First-principles data

Formula & Symmetry & Theory & Result \\
\hline
K$_{2}$N$_{3}$ & Fdd2, #43 & r²SCAN+rVV10 & unscreened Drude ħω_p 2.31 eV; lowest of the three principal unscreened plasma energies 0.41 eV; lowest plasmon energy 1.64 eV; interband transition threshold 5.03 eV; spectral width of the transmission window above the plasmon 3.39 eV; Q$_{LSP}$ (−ε′/ε″) at 633 nm 0.07 \\
Sc2GaN & R-3m & DFT (r2SCAN) & volume-specific absorption cross-section σ$_{abs}$/V of a small sphere in H₂O (400–700 nm) 19 μm²/μm³; volume-specific absorption cross-section σ$_{abs}$/V of a small sphere in H₂O (700–1350 nm) 8.1 μm²/μm³ \\